Relaxed structures from a DFT study of Pt on Al's site in GaAl3P4 (P-43m)

They can include metastable forms and reference structures, such as a clean host or a free molecule. Learned potentials proposed many of the starting structures, and made any amorphous part.

A periodic cell (Al17Ga6P24Pt, charge +1), relaxed in r2SCAN:
48
Lattice="-5.4726 -5.4726 5.4726 -5.4726 5.4726 5.4726 -5.4726 0 -10.9453" pbc="T T T"
P -6.864 -1.334 -9.538
P -6.957 1.466 -6.868
P -9.591 -1.384 -6.808
Ga -5.434 0.079 -5.551
Al -8.119 -2.703 -5.511
Ga -10.985 -5.395 -5.399
Ga -10.957 -0.062 -5.402
Al -8.297 2.77 -5.433
P -6.777 -1.328 -4.162
P -9.455 -4.016 -4.075
P -9.603 1.351 -4.08
P -12.377 -1.445 -3.984
Al -8.157 0.003 -2.798
Pt -10.946 -2.818 -2.748
Al -2.736 0.005 -2.734
Al -5.461 2.726 -2.745
Al -10.948 2.753 -2.735
P -9.528 -1.459 -1.486
P -4.093 -1.376 -1.379
P -12.292 1.351 -1.392
P -6.848 1.365 -1.388
P -9.556 4.137 -1.407
Ga -10.937 -0.065 -0.073
Al -8.154 -2.783 -0.026
Ga -5.49 -0.015 -0.019
Al -8.208 2.747 -0.022
P -9.556 -4.085 1.347
P -12.3 -1.385 1.34
P -9.554 1.327 1.315
P -6.854 -1.374 1.355
P -4.175 1.364 1.384
P -6.853 4.098 1.38
Al -5.491 -2.738 2.745
Al -13.599 0.005 2.743
Al -8.211 -0.014 2.737
Al -2.813 0.01 2.734
Al -10.902 2.733 2.687
Al -5.518 2.734 2.785
P -6.865 -4.079 4.13
P -9.573 -1.377 4.113
P -12.243 1.365 4.09
P -6.866 1.329 4.158
P -4.17 4.142 4.161
Al -8.269 -2.775 5.5
Ga -10.929 -0.016 5.491
Al -8.213 2.747 5.497
P -9.58 1.373 6.862
Al -8.271 0.01 8.268

A periodic cell (Al17Ga6P24Pt, charge +1, atomic moments summing to 1.2 μB), relaxed in r2SCAN:
48
Lattice="-5.4726 -5.4726 5.4726 -5.4726 5.4726 5.4726 -5.4726 0 -10.9453" pbc="T T T"
P -6.835 -1.347 -9.568
P -9.548 -1.35 -6.86
P -6.861 1.453 -6.821
Al -8.162 -2.705 -5.521
Ga -10.929 -0.026 -5.481
Ga -5.445 0.036 -5.474
Al -8.258 2.771 -5.424
P -9.563 -4.023 -4.121
P -6.824 -1.362 -4.124
P -9.594 1.342 -4.09
P -4.107 1.377 -4.081
Al -8.211 -0.031 -2.759
Pt -10.948 -2.733 -2.735
Al -13.685 -0.029 -2.715
Al -2.737 -0.013 -2.736
Al -10.947 2.741 -2.736
Al -5.503 2.73 -2.728
P -4.094 -1.378 -1.365
P -12.3 1.344 -1.382
P -6.868 1.343 -1.371
P -9.585 4.125 -1.378
P -9.571 -1.448 -1.344
Al -8.169 -2.776 0.046
Ga -10.961 -0.023 0.007
Ga -5.479 -0.016 -0.007
Al -8.217 2.739 -0.013
P -6.83 -1.371 1.38
P -12.343 -1.348 1.389
P -9.567 1.354 1.355
P -4.131 1.378 1.358
P -6.851 4.094 1.365
Al -5.446 -2.741 2.727
Al -8.21 -0.011 2.736
Al -2.732 0.046 2.702
Al -10.928 2.735 2.727
Al -5.493 2.734 2.746
Al -13.686 0.045 2.77
P -6.842 -4.094 4.081
P -9.591 -1.373 4.091
P -12.289 1.379 4.115
P -6.852 1.351 4.12
P -4.126 4.109 4.124
Al -8.251 -2.775 5.427
Ga -5.502 -5.437 5.47
Ga -10.941 -0.016 5.477
Al -8.203 2.738 5.486
P -6.856 -1.445 6.822
P -9.554 1.345 6.843

A periodic cell (Al17Ga6P24Pt, charge +3), relaxed in r2SCAN with forces of up to 0.14 eV/Å left:
48
Lattice="-5.4726 -5.4726 5.4726 -5.4726 5.4726 5.4726 -5.4726 0 -10.9453" pbc="T T T"
P -6.82 1.403 -6.878
Al -8.206 -2.68 -5.509
Ga -5.401 -0.013 -5.469
Al -8.233 2.79 -5.456
P -9.639 -4.057 -4.069
P -12.28 -1.418 -4.079
P -6.839 -1.367 -4.129
P -9.582 1.362 -4.123
P -4.119 1.379 -4.096
Al -8.188 0.014 -2.805
Pt -10.961 -2.735 -2.737
Al -13.718 0.01 -2.689
Al -2.746 -0.019 -2.75
Al -10.955 2.732 -2.745
Al -5.49 2.722 -2.713
P -9.629 -1.417 -1.412
P -4.105 -1.382 -1.384
P -6.867 1.338 -1.371
P -12.333 1.368 -1.368
P -9.583 4.082 -1.379
Al -8.187 -2.809 0.006
Ga -11.012 0.02 0.022
Ga -5.484 -0.032 -0.027
Ga -0.099 -0.014 -0.026
Al -8.208 2.717 -0.002
P -6.861 -1.378 1.337
P -12.33 -1.36 1.383
P -9.564 1.333 1.35
P -4.151 1.363 1.363
P -6.856 4.091 1.363
Al -5.475 -2.755 2.689
Al -8.218 -0.041 2.727
Al -2.755 -0.003 2.663
Al -10.931 2.723 2.71
Al -5.508 2.726 2.743
Al -13.685 -0.002 2.796
P -6.85 -4.092 4.076
P -9.577 -1.38 4.113
P -4.117 -1.366 4.074
P -6.869 1.334 4.103
P -12.29 1.365 4.091
P -4.13 4.109 4.116
Al -8.249 -2.809 5.449
Ga -5.43 0.017 5.43
Ga -10.954 -0.031 5.476
Al -8.229 2.714 5.454
P -9.569 1.335 6.821
P -6.859 4.081 6.836

A periodic cell (Al17Ga6P24Pt, charge -1), relaxed in r2SCAN:
48
Lattice="-5.4726 -5.4726 5.4726 -5.4726 5.4726 5.4726 -5.4726 0 -10.9453" pbc="T T T"
P -6.832 -1.316 -9.568
Al -8.191 0.094 -8.205
P -9.519 -1.361 -6.869
P -6.904 1.518 -6.8
Al -8.128 -2.763 -5.552
Ga -10.92 -5.389 -5.466
Ga -5.521 0.085 -5.499
Al -8.309 2.714 -5.411
P -9.534 -3.959 -4.164
P -6.826 -1.376 -4.135
P -9.636 1.291 -4.069
P -4.115 1.366 -4.082
Al -5.541 2.726 -2.763
Pt -10.959 -2.749 -2.749
Al -8.259 -0.109 -2.726
Al -2.748 -0.02 -2.744
Al -10.956 2.731 -2.745
P -6.832 -4.095 -1.353
P -4.106 -1.385 -1.364
P -12.273 1.291 -1.421
P -6.895 1.335 -1.392
P -9.609 4.158 -1.396
P -9.544 -1.538 -1.323
Ga -10.925 -0.11 -0.031
Ga -5.499 -0.008 -0.008
Al -8.248 2.748 -0.042
Al -8.163 -2.753 0.071
P -9.587 1.352 1.336
P -4.135 1.38 1.336
P -6.863 4.086 1.349
P -12.387 -1.359 1.377
P -6.811 -1.373 1.41
Al -5.426 -2.744 2.743
Al -8.221 0.005 2.727
Al -13.719 0.093 2.713
Al -10.944 2.728 2.72
Al -5.498 2.725 2.738
P -9.63 -1.375 4.045
P -6.851 -4.106 4.063
P -6.854 1.347 4.123
P -4.142 4.095 4.115
Al -8.276 -2.753 5.382
Ga -5.506 -0.112 5.484
Ga -10.943 -0.012 5.463
Al -8.194 2.747 5.496
P -6.902 -1.53 6.775
P -9.547 1.335 6.846
Al -8.182 -0.105 8.181

A periodic cell (Al17Ga6P24Pt, charge -1, atomic moments summing to 1.2 μB), relaxed in r2SCAN:
48
Lattice="-5.4726 -5.4726 5.4726 -5.4726 5.4726 5.4726 -5.4726 0 -10.9453" pbc="T T T"
P -6.847 -1.342 -9.558
Al -8.224 0.021 -8.175
P -9.584 -1.378 -6.83
P -6.917 1.414 -6.81
Al -8.168 -2.743 -5.498
Ga -5.496 0.043 -5.509
Ga -10.924 -5.432 -5.441
Ga -10.971 -0.045 -5.429
Al -8.251 2.73 -5.447
P -9.495 -4.07 -4.139
P -6.829 -1.359 -4.116
P -9.601 1.357 -4.083
P -12.308 -1.411 -4.039
Pt -10.945 -2.856 -2.748
Al -13.676 -0.015 -2.733
Al -8.221 -0.02 -2.738
Al -2.738 0.011 -2.735
Al -10.947 2.741 -2.736
P -9.593 -1.419 -1.432
P -4.105 -1.369 -1.374
P -12.29 1.358 -1.388
P -6.849 1.371 -1.378
P -9.574 4.129 -1.387
Al -8.221 -2.728 -0.031
Ga -10.921 -0.046 -0.045
Ga -5.481 0.002 -0.001
Al -8.217 2.752 -0.014
P -9.57 -4.096 1.36
P -12.306 -1.379 1.359
P -6.853 -1.371 1.366
P -9.572 1.365 1.353
P -4.12 1.369 1.374
P -6.843 4.104 1.375
Al -10.942 -2.737 2.728
Al -5.48 -2.734 2.745
Al -13.665 0.017 2.705
Al -8.212 0.009 2.737
Al -10.944 2.736 2.72
Al -5.479 2.735 2.754
P -6.851 -4.094 4.115
P -9.569 -1.373 4.107
P -12.302 1.37 4.1
P -6.85 1.365 4.122
P -4.119 4.111 4.114
Al -8.201 -2.727 5.505
Ga -10.94 0.002 5.472
Al -8.205 2.752 5.489
P -9.576 1.373 6.852

A periodic cell (Al17Ga6P24Pt, charge -3), relaxed in r2SCAN:
48
Lattice="-5.4726 -5.4726 5.4726 -5.4726 5.4726 5.4726 -5.4726 0 -10.9453" pbc="T T T"
Al -8.181 0.005 -8.159
P -6.824 1.366 -6.866
Ga -5.572 -0.008 -5.491
Al -8.179 2.661 -5.518
Al -8.259 -2.81 -5.449
P -9.613 -4.105 -4.102
P -12.292 -1.394 -4.108
P -6.887 -1.412 -4.079
P -9.589 1.356 -4.109
P -4.121 1.352 -4.119
Al -5.485 2.735 -2.765
Pt -10.96 -2.757 -2.75
Al -5.51 -2.744 -2.726
Al -8.271 -0.042 -2.698
Al -2.747 0.011 -2.744
Al -10.956 2.709 -2.747
P -6.881 -4.114 -1.375
P -9.616 -1.396 -1.39
P -4.122 -1.366 -1.373
P -12.318 1.356 -1.382
P -6.852 1.378 -1.378
P -9.599 4.102 -1.375
Al -8.27 -2.695 -0.036
Ga -16.337 -0.01 -0.002
Ga -10.916 -0.045 -0.041
Ga -5.488 0.011 0.008
Al -8.233 2.745 -0.013
P -12.328 -1.394 1.352
P -6.859 -1.373 1.381
P -9.6 1.391 1.378
P -4.091 1.36 1.361
P -6.846 4.108 1.355
Al -5.484 -2.738 2.746
Al -13.733 0.005 2.667
Al -8.224 0.025 2.73
Al -5.461 2.733 2.711
P -6.846 -4.12 4.103
P -9.585 -1.377 4.08
P -4.113 -1.392 4.101
P -6.843 1.391 4.076
P -4.077 4.064 4.058
Ga -10.954 0.011 5.447
Al -8.169 -2.698 5.494
Ga -5.519 -0.04 5.492
Al -8.209 2.744 5.469
P -9.587 1.375 6.835
P -6.842 4.103 6.83
Al -8.162 -0.041 8.151

A periodic cell (Al17Ga6P24Pt, charge -2, atomic moments summing to 0.6 μB), relaxed in r2SCAN:
48
Lattice="-5.4726 -5.4726 5.4726 -5.4726 5.4726 5.4726 -5.4726 0 -10.9453" pbc="T T T"
P -6.833 -1.34 -9.568
Al -8.187 0.052 -8.177
P -9.553 -1.373 -6.849
P -6.863 1.432 -6.824
Ga -10.893 -5.437 -5.465
Al -8.193 -2.786 -5.496
Ga -5.539 0.036 -5.491
Al -8.24 2.688 -5.461
P -9.567 -4.043 -4.131
P -6.855 -1.391 -4.103
P -9.607 1.327 -4.084
P -4.115 1.36 -4.097
Al -5.511 2.733 -2.763
Pt -10.953 -2.752 -2.743
Al -5.488 -2.74 -2.736
Al -8.261 -0.072 -2.706
Al -2.746 -0.001 -2.739
Al -10.954 2.719 -2.741
P -6.85 -4.1 -1.357
P -4.11 -1.375 -1.363
P -12.298 1.326 -1.399
P -6.869 1.361 -1.381
P -9.6 4.131 -1.386
P -9.573 -1.455 -1.345
Al -8.212 -2.72 0.023
Ga -10.918 -0.066 -0.032
Ga -5.489 0.005 0.004
Al -8.238 2.75 -0.025
P -12.353 -1.371 1.366
P -6.83 -1.371 1.4
P -9.587 1.376 1.364
P -4.11 1.375 1.351
P -6.855 4.099 1.357
Al -8.219 0.016 2.732
Al -13.718 0.051 2.696
Al -5.476 2.734 2.728
Al -5.454 -2.738 2.752
P -6.846 -4.11 4.09
P -9.607 -1.374 4.065
P -6.848 1.376 4.1
P -4.106 4.082 4.092
Al -8.221 -2.717 5.441
Ga -5.512 -0.066 5.492
Ga -10.945 0.001 5.461
Al -8.196 2.75 5.489
P -6.86 -1.451 6.807
P -9.568 1.362 6.843
Al -8.174 -0.07 8.166

A periodic cell (Al17Ga6P24Pt, atomic moments summing to 0.6 μB), relaxed in r2SCAN:
48
Lattice="-5.4726 -5.4726 5.4726 -5.4726 5.4726 5.4726 -5.4726 0 -10.9453" pbc="T T T"
P -6.837 -1.311 -9.553
P -9.55 -1.356 -6.855
P -6.941 1.498 -6.768
Al -8.112 -2.717 -5.561
Ga -10.945 -5.397 -5.458
Ga -5.477 0.078 -5.493
Ga -10.954 -0.074 -5.439
Al -8.307 2.759 -5.385
P -9.476 -3.984 -4.181
P -12.312 -1.49 -4.067
P -6.813 -1.356 -4.135
P -9.623 1.331 -4.063
Al -8.228 -0.059 -2.751
Pt -10.944 -2.891 -2.742
Al -13.669 -0.057 -2.72
Al -2.738 -0.002 -2.737
Al -5.499 2.732 -2.734
Al -10.946 2.755 -2.736
P -9.587 -1.494 -1.401
P -4.094 -1.376 -1.366
P -12.269 1.331 -1.41
P -6.878 1.346 -1.383
P -9.583 4.162 -1.392
Al -8.181 -2.757 0.018
Ga -10.936 -0.073 -0.034
Ga -5.487 -0.006 -0.01
Al -8.228 2.754 -0.027
P -9.569 1.348 1.335
P -9.571 -4.087 1.383
P -12.339 -1.356 1.384
P -6.835 -1.369 1.377
P -4.142 1.381 1.361
P -6.853 4.097 1.366
Al -5.45 -2.737 2.735
Al -8.21 0.001 2.737
Al -13.671 0.071 2.73
Al -2.745 0.073 2.743
Al -10.924 2.736 2.713
Al -5.499 2.733 2.759
P -6.851 -4.085 4.09
P -9.586 -1.371 4.097
P -6.852 1.346 4.141
P -12.28 1.382 4.113
P -4.139 4.114 4.134
Al -8.24 -2.756 5.457
Ga -10.933 -0.005 5.481
Al -8.195 2.754 5.502
P -9.545 1.348 6.858

A periodic cell (Al17Ga6P24Pt, atomic moments summing to 1.8 μB), relaxed in r2SCAN:
48
Lattice="-5.4726 -5.4726 5.4726 -5.4726 5.4726 5.4726 -5.4726 0 -10.9453" pbc="T T T"
P -6.838 1.368 -6.838
Al -8.219 -2.728 -5.473
Ga -5.47 -0.008 -5.473
Al -8.203 2.743 -5.472
P -9.588 -4.101 -4.103
P -12.306 -1.372 -4.102
P -6.853 -1.371 -4.1
P -9.577 1.37 -4.109
P -4.11 1.368 -4.102
Pt -10.95 -2.74 -2.734
Al -5.478 -2.736 -2.737
Al -13.675 0.004 -2.73
Al -8.216 0.004 -2.743
Al -2.738 0.003 -2.737
Al -10.947 2.732 -2.736
Al -5.476 2.736 -2.733
P -6.841 -4.104 -1.366
P -15.041 -1.371 -1.373
P -9.586 -1.374 -1.373
P -4.103 -1.372 -1.373
P -12.317 1.372 -1.362
P -6.846 1.367 -1.365
P -9.577 4.097 -1.368
Al -8.216 -2.745 -0.001
Ga -10.95 -0.002 0
Ga -5.472 -0.006 -0.002
Al -8.21 2.736 0.002
P -12.317 -1.362 1.375
P -6.847 -1.37 1.367
P -9.576 1.37 1.372
P -4.107 1.37 1.368
P -6.844 4.102 1.373
Al -5.472 -2.737 2.732
Al -13.691 0.005 2.747
Al -8.211 -0.001 2.736
Al -2.73 0.005 2.726
Al -5.472 2.737 2.738
P -6.839 -4.104 4.101
P -9.573 -1.371 4.105
P -4.104 -1.363 4.098
P -6.846 1.369 4.101
Al -8.204 -2.745 5.474
Ga -10.947 -0.006 5.473
Ga -5.469 -0.002 5.47
Al -8.211 2.736 5.471
Ga -5.477 5.466 5.47
P -9.575 1.366 6.838
P -6.843 4.099 6.841

A periodic cell (Al17Ga6P24Pt, charge +2, atomic moments summing to 0.6 μB), relaxed in r2SCAN:
48
Lattice="-5.4726 -5.4726 5.4726 -5.4726 5.4726 5.4726 -5.4726 0 -10.9453" pbc="T T T"
P -6.857 -1.36 -9.557
P -6.89 1.435 -6.855
Al -8.156 -2.684 -5.51
Ga -10.921 -0.011 -5.463
Ga -5.407 0.029 -5.5
Al -8.263 2.789 -5.436
P -9.53 -4.041 -4.081
P -6.805 -1.346 -4.14
P -9.589 1.362 -4.098
P -12.325 -1.413 -4.03
Al -8.169 0.014 -2.8
Pt -10.949 -2.773 -2.74
Al -13.727 0.018 -2.673
Al -2.736 -0.008 -2.737
Al -10.947 2.749 -2.736
Al -5.468 2.726 -2.725
P -9.579 -1.422 -1.437
P -4.096 -1.374 -1.374
P -12.305 1.366 -1.374
P -6.854 1.354 -1.377
P -9.562 4.112 -1.388
Al -8.169 -2.793 -0.005
Ga -10.972 -0.012 -0.013
Ga -5.484 -0.019 -0.016
Ga -0.069 0.03 0.024
Al -8.2 2.735 -0.007
P -9.555 1.34 1.34
P -9.566 -4.089 1.367
P -12.309 -1.369 1.368
P -6.856 -1.373 1.351
P -4.154 1.367 1.377
P -6.847 4.1 1.374
Al -5.481 -2.743 2.723
Al -8.211 -0.022 2.736
Al -2.78 0.006 2.698
Al -10.912 2.733 2.708
Al -13.635 0.002 2.776
Al -5.509 2.733 2.765
P -6.855 -4.085 4.107
P -9.567 -1.376 4.118
P -4.11 -1.369 4.107
P -6.865 1.339 4.134
P -12.266 1.369 4.096
P -4.146 4.127 4.14
Al -8.252 -2.79 5.478
Ga -10.935 -0.018 5.485
Al -8.22 2.735 5.481
P -9.571 1.358 6.849

A periodic cell (Al35Ga12P48Pt, charge +1), relaxed in r2SCAN:
96
Lattice="5.4726 10.9453 5.4726 5.4726 5.4726 -10.9453 -5.4726 10.9453 -5.4726" pbc="T T T"
P 1.372 17.866 -14.919
Al 0 13.693 -13.68
Al 2.777 16.432 -13.63
P 4.107 12.3 -12.298
P 1.374 15.059 -12.314
P 4.109 23.258 -12.303
Ga 0.021 16.487 -10.998
Ga 5.452 5.546 -10.883
Ga 5.472 10.914 -10.922
Al 2.737 13.687 -10.94
Al 2.832 19.113 -10.893
P 3.976 9.507 -9.602
P 1.34 12.335 -9.579
P 6.845 12.281 -9.558
P 4.12 15.037 -9.575
P -1.375 15.099 -9.617
P 1.384 17.79 -9.575
P 4.136 20.533 -9.557
Pt 5.453 8.353 -8.24
Al -2.754 10.964 -8.203
Al 2.68 10.953 -8.212
Al -0.024 13.725 -8.218
Al 5.478 13.664 -8.207
Al 2.741 16.403 -8.216
Al 0.007 19.149 -8.214
Al 5.474 19.145 -8.213
Al 2.737 21.887 -8.217
P 4.129 6.934 -6.944
P 1.324 9.588 -6.854
P 4.107 12.28 -6.863
P 4.089 17.79 -6.854
P 1.365 20.528 -6.852
P 6.8 20.546 -6.87
P 4.089 23.279 -6.854
P 6.937 9.445 -6.828
P -1.394 12.335 -6.831
P 1.375 15.046 -6.843
P 6.84 15.041 -6.846
P 9.569 17.81 -6.834
Al 2.729 2.758 -5.488
Al -2.74 8.229 -5.458
Al 2.719 8.26 -5.501
Ga 5.477 10.886 -5.52
Ga -0.014 10.964 -5.464
Al 2.74 13.658 -5.485
Al 8.21 13.681 -5.478
Ga 0.029 16.435 -5.468
Ga 5.443 16.401 -5.497
Al 8.111 19.141 -5.531
Al 2.73 19.164 -5.479
Ga 5.449 21.907 -5.479
Al -2.723 13.732 -5.443
P 1.377 6.844 -4.129
P -1.365 9.588 -4.092
P 4.112 9.567 -4.116
P 1.383 12.302 -4.104
P 6.845 12.287 -4.14
P 4.092 15.038 -4.117
P -1.321 15.053 -4.092
P 9.572 15.063 -4.102
P 1.379 17.809 -4.086
P 6.786 17.791 -4.127
P 4.082 20.542 -4.107
Al 5.477 13.674 -2.769
Al 8.185 16.45 -2.79
Al 0 2.741 -2.735
Al -2.737 5.475 -2.736
Al 2.74 5.488 -2.741
Al 0.018 8.212 -2.728
Al 2.751 10.938 -2.737
Al 0.039 13.676 -2.724
Al -2.702 16.394 -2.739
Al 2.738 16.416 -2.738
Al 0.005 19.175 -2.712
Al 5.434 19.16 -2.747
P 1.369 4.107 -1.363
P 4.115 6.838 -1.369
P 1.401 9.556 -1.358
P 4.117 12.32 -1.379
P 1.388 15.052 -1.357
P 6.842 15.072 -1.394
P 4.085 17.798 -1.367
P -1.302 12.3 -1.345
P 1.358 20.572 -1.322
Al 2.753 8.185 0.018
Ga 0.048 10.923 0.024
Ga 5.476 10.947 -0.003
Al 2.756 13.68 0.003
Ga 0.019 16.421 0.008
Ga 5.462 16.423 -0.012
P 4.112 9.577 1.377
P 1.397 12.316 1.382
P 6.84 12.333 1.362
P 4.111 15.058 1.373
P 1.376 17.802 1.376
Al 2.748 10.938 2.749

A periodic cell (Al35Ga12P48Pt, charge -1, atomic moments summing to 1.2 μB), relaxed in r2SCAN with forces of up to 0.16 eV/Å left:
96
Lattice="5.4726 10.9453 5.4726 5.4726 5.4726 -10.9453 -5.4726 10.9453 -5.4726" pbc="T T T"
Ga 0.029 16.46 -16.365
P 1.36 17.814 -14.954
Al 2.734 10.945 -13.68
Al 0.001 13.692 -13.678
Al 2.719 21.847 -13.658
P 1.37 15.055 -12.31
P 4.097 23.254 -12.319
Ga -0.021 16.452 -10.974
Ga 5.431 10.923 -10.929
Al 2.725 13.677 -10.95
Al 2.767 19.143 -10.921
P 4.004 9.58 -9.637
P 1.343 12.33 -9.57
P 6.834 12.286 -9.566
P 4.107 15.036 -9.578
P -1.386 15.063 -9.58
P 1.373 17.779 -9.573
P 4.12 20.527 -9.565
Pt 5.443 8.338 -8.272
Al 2.762 5.505 -8.204
Al 2.722 10.938 -8.239
Al -0.029 13.691 -8.21
Al 5.474 13.665 -8.206
Al 2.73 16.401 -8.213
Al 8.224 16.412 -8.191
Al -0.001 19.143 -8.215
Al 5.467 19.151 -8.216
Al 2.736 21.888 -8.214
P 4.165 6.89 -6.9
P 1.364 9.575 -6.853
P 4.109 12.286 -6.853
P 6.809 20.529 -6.869
P 6.889 9.486 -6.822
P -1.387 12.315 -6.829
P 1.366 15.035 -6.84
P 6.842 15.042 -6.838
P 4.096 17.781 -6.85
P 9.578 17.789 -6.825
P 1.365 20.519 -6.845
P 4.093 23.267 -6.848
Al 2.731 2.741 -5.472
Ga 0.003 5.47 -5.473
Al -2.734 8.21 -5.47
Al 2.766 8.202 -5.515
Ga 0.003 10.941 -5.478
Ga 5.51 10.89 -5.514
Al 2.746 13.657 -5.485
Al 8.219 13.681 -5.466
Ga 0.001 16.409 -5.467
Ga 5.47 16.414 -5.472
Al 2.734 19.15 -5.476
Al 8.171 19.168 -5.5
Ga 5.465 21.897 -5.477
Al -2.762 13.667 -5.427
P 1.388 6.838 -4.118
P -1.361 9.576 -4.11
P 4.113 9.567 -4.117
P 1.379 12.305 -4.101
P 6.844 12.305 -4.116
P -1.361 15.042 -4.094
P 4.1 15.036 -4.109
P 9.578 15.059 -4.101
P 1.37 17.787 -4.098
P 6.837 17.785 -4.111
P 4.1 20.522 -4.107
Al 0.01 8.204 -2.753
Al -0.001 2.731 -2.72
Al 2.723 5.46 -2.724
Al -2.73 10.947 -2.734
Al 2.747 10.925 -2.742
Al 0.007 13.669 -2.731
Al 5.485 13.678 -2.745
Al 2.738 16.408 -2.737
Al 5.471 19.148 -2.742
Al 0.006 19.155 -2.72
Al 2.733 21.888 -2.733
P 4.101 6.835 -1.367
P -1.369 6.853 -1.384
P 1.381 9.558 -1.366
P -1.352 12.302 -1.359
P 4.107 12.314 -1.378
P 1.373 15.044 -1.364
P 6.848 15.059 -1.377
P 4.099 17.785 -1.372
P 1.37 20.534 -1.355
P 1.36 4.096 -1.347
Al 2.732 8.184 0.017
Ga 0.015 10.932 0.004
Ga 5.47 10.941 0.002
Al 2.743 13.675 0.005
Ga 0.002 16.421 0.002
P 4.106 9.566 1.375
P 1.383 12.306 1.379
P 6.838 12.316 1.37
P 4.108 15.046 1.374
P 1.371 17.792 1.372

A periodic cell (Al35Ga12P48Pt, charge -3), relaxed in r2SCAN:
96
Lattice="5.4726 10.9453 5.4726 5.4726 5.4726 -10.9453 -5.4726 10.9453 -5.4726" pbc="T T T"
P 1.353 17.798 -15.032
Al 0.004 13.695 -13.682
P 1.357 15.067 -12.317
P 4.077 17.785 -12.328
Ga 0.019 10.942 -10.956
Al 2.715 13.681 -10.969
Ga -0.079 16.438 -10.981
Ga 5.452 16.42 -10.961
Al 2.687 19.19 -10.985
Al 2.79 8.24 -10.907
Ga 5.397 10.905 -10.918
Al -2.742 13.672 -10.931
Ga 5.46 21.894 -10.943
P 4.13 9.544 -9.559
P 1.371 12.315 -9.577
P 6.833 12.286 -9.578
P -1.384 15.021 -9.551
P 4.099 15.036 -9.583
P 1.357 17.776 -9.599
P 4.104 20.508 -9.578
Al 2.782 10.899 -8.265
Al 2.782 5.493 -8.156
Al 0.029 8.195 -8.207
Pt 5.478 8.204 -8.214
Al 8.164 10.899 -8.16
Al -0.006 13.655 -8.216
Al 5.471 13.654 -8.213
Al 2.721 16.415 -8.231
Al 8.221 16.417 -8.191
Al 5.474 19.161 -8.212
Al 2.746 21.89 -8.216
Al 8.199 21.885 -8.204
P 4.124 6.86 -6.868
P 6.817 9.547 -6.86
P 1.402 9.559 -6.852
P 4.102 17.775 -6.852
P 1.37 20.509 -6.854
P -1.354 12.297 -6.85
P 4.109 12.289 -6.847
P 1.372 15.035 -6.848
P 6.844 15.033 -6.842
P 9.588 17.771 -6.825
P 6.845 20.5 -6.846
P 4.103 23.261 -6.841
Ga 0.013 5.455 -5.455
Al 2.776 8.144 -5.505
Ga 0.01 10.911 -5.497
Ga 5.543 10.907 -5.502
Al 2.749 13.655 -5.489
Al 8.232 13.688 -5.452
Ga -0.019 16.384 -5.471
Ga 5.494 16.422 -5.465
Al 2.74 19.141 -5.479
Ga -5.392 10.962 -5.443
Al -2.774 13.615 -5.444
P 1.371 6.827 -4.083
P -1.357 9.562 -4.112
P 4.11 9.566 -4.126
P 1.37 12.301 -4.112
P 6.85 12.334 -4.083
P -1.394 15.032 -4.1
P 4.109 15.036 -4.111
P 9.592 15.065 -4.103
P 1.372 17.76 -4.117
P 6.869 17.779 -4.097
P 4.122 20.503 -4.117
Al 5.465 8.191 -2.758
Al 2.739 10.912 -2.757
Al -2.778 10.964 -2.792
Al 0.004 2.722 -2.712
Al 2.712 5.434 -2.72
Al -0.009 8.192 -2.746
Al -0.018 13.665 -2.746
Al 5.477 13.675 -2.719
Al 2.742 16.396 -2.737
Al 0.014 19.136 -2.744
Al 2.758 21.865 -2.738
P 4.094 6.828 -1.373
P -1.385 6.856 -1.392
P 1.364 9.566 -1.369
P 4.091 12.293 -1.375
P 1.359 15.038 -1.37
P 6.835 15.034 -1.361
P -1.369 17.795 -1.381
P 4.115 17.765 -1.375
P 1.388 20.487 -1.401
P 1.358 4.089 -1.341
Al 2.718 8.181 0.008
Ga 5.474 10.929 0.002
Al 2.734 13.67 0.001
Al 2.754 19.145 -0.011
P 4.097 9.562 1.368
P 1.368 12.302 1.369
P 6.842 12.292 1.378
P 4.098 15.033 1.379
P 1.372 17.788 1.363
